DFT results

BaSn in Cmcm, r2SCAN-relaxed structure, c < a < b
functional: r2SCAN + SOC
vF (Fermi-surface average): 4.50 ×10⁵ m/s

YPt2Si2 in P4/nmm, r2SCAN structure
functional: hybrid DFT (HSE06)
vF (Fermi-surface average): 7.26 ×10⁵ m/s

Hf₃Cu₄Ge₂ in P-62m, structure optimized with r2SCAN
functional: DFT (PBEsol)
vF (Fermi-surface average): 3.19 ×10⁵ m/s

Hf3Nb2Ga3 in P63/mcm, r2SCAN structure
functional: DFT (r2SCAN)
vF (Fermi-surface average): 4.06 ×10⁵ m/s

Li₂LaTa₂O₇ in I4/mmm, structure optimized with r2SCAN
functional: r2SCAN + SOC
vF (Fermi-surface average): 5.32 ×10⁵ m/s

BaPd₂P₄ in I4/mmm, structure optimized with r2SCAN
functional: r2SCAN + SOC
vF (Fermi-surface average): 5.29 ×10⁵ m/s

HfCd in P4/nmm, structure optimized with r2SCAN
functional: DFT (PBEsol)
vF (Fermi-surface average): 6.23 ×10⁵ m/s

BaPd₂Sb₂ in I4/mmm, structure optimized with r2SCAN
functional: DFT (r2SCAN)
remark: without dispersion, so weakly bound layers or chains may lie too far apart
vF (Fermi-surface average): 7.74 ×10⁵ m/s

BaIr₂Si₂ in P2₁/c, relaxed using the r2SCAN functional, b the shortest axis and a the longest
functional: hybrid DFT (HSE06)
vF (Fermi-surface average): 4.64 ×10⁵ m/s

Sc₂Ir₅SiB₂ in P4/mbm, structure optimized with r2SCAN
functional: r2SCAN + SOC
vF (Fermi-surface average): 4.60 ×10⁵ m/s

TaIr in Pmma, relaxed using the r2SCAN functional, b the shortest axis and a the longest
functional: hybrid DFT (HSE06)
vF (Fermi-surface average): 6.06 ×10⁵ m/s

LaAuSb in P6₃/mmc, structure optimized with r2SCAN
functional: DFT (r2SCAN)
remark: without dispersion, so weakly bound layers or chains may lie too far apart; its Fermi surface is small, so slight doping could change this greatly
vF (Fermi-surface average): 4.60 ×10⁵ m/s

L21 Ni₂NbAl, structure optimized with r2SCAN
functional: LAK
remark: the lattice has imaginary phonons at 295 K in one or more functionals
vF (Fermi-surface average): 3.85 ×10⁵ m/s

Zr₄Al₃ in P6/mmm, structure optimized with r2SCAN
functional: DFT (r2SCAN)
vF (Fermi-surface average): 5.45 ×10⁵ m/s

LaAu2 in P6/mmm, r2SCAN structure
functional: LAK
remark: the lattice has imaginary phonons at 295 K in one or more functionals
vF (Fermi-surface average): 6.11 ×10⁵ m/s

LaRu₂P₂ in I4/mmm, structure optimized with r2SCAN
functional: r2SCAN + SOC
vF (Fermi-surface average): 5.30 ×10⁵ m/s

W₃Ni₂N in P4₁32, structure optimized with r2SCAN
functional: DFT (PBEsol)
vF (Fermi-surface average): 1.83 ×10⁵ m/s

Zr₅Sn₃Si in P6₃/mcm, structure optimized with r2SCAN
functional: r2SCAN + SOC
vF (Fermi-surface average): 3.77 ×10⁵ m/s

Sr₅Sn₃ in I4/mcm, structure optimized with r2SCAN
functional: hybrid DFT (HSE06)
remark: the structure isn't fully relaxed; its Fermi surface is small, so slight doping could change this greatly
vF (Fermi-surface average): 3.03 ×10⁵ m/s

Re3P4 in C2/m, r2SCAN structure, axes b < c < a
functional: DFT (r2SCAN)
vF (Fermi-surface average): 4.61 ×10⁵ m/s

ZrCuGa in P63/mmc, r2SCAN structure
functional: DFT (PBEsol)
remark: the lattice has imaginary phonons at 295 K in one or more functionals
vF (Fermi-surface average): 4.02 ×10⁵ m/s

orthorhombic Ni₃Sb, r²SCAN geometry, a < c < b setting
functional: DFT (r2SCAN)
vF (Fermi-surface average): 4.48 ×10⁵ m/s

ZrCu₂Cd in Fm-3m, structure optimized with r2SCAN
functional: DFT (PBEsol)
vF (Fermi-surface average): 5.71 ×10⁵ m/s

HfCuSi in Pnma, r2SCAN structure, axes b < a < c
functional: r2SCAN + SOC
vF (Fermi-surface average): 4.13 ×10⁵ m/s